Calculated properties

first intermediate along the pathway for F⁻-induced breaking of the Si-O bond of SiF3-OSiH3 in water, with SiF3-OSiH3 as a SiO2 cluster model, 1 further explicit water, etchant at 1 mol/L, associative path; at this point: adduct by ωB97M-V/SMD//B3LYP-D4 => WBI of the Si–O bond to the leaving group 0.68, IAO net charge q(Si) of the central atom 2.01 e, q_IAO(leaving O) -1.03 e
first transition state in the aqueous cleavage of the Si-O bond of SiF3-OZr(OH)3 (a cluster model of a silicate of Zr) by acid hydrolysis with H3O⁺, 3 further explicit waters, etchant at 1 mol/L, associative path; at this point: Si-O forms and H transfer by ωB97M-V/SMD//B3LYP-D4 => WBI of the Si–O bond to the leaving group 0.77, IAO net charge q(Si) of the central atom 2.01 e, q_IAO(leaving O) -0.96 e, Si-O WBO (bond being formed) 0.43